Calculated properties

In4Se3S (space group #156) by PBEsol+D3(BJ) → softest optical mode frequency at q = 0 (negative if unstable) 25.21 cm⁻¹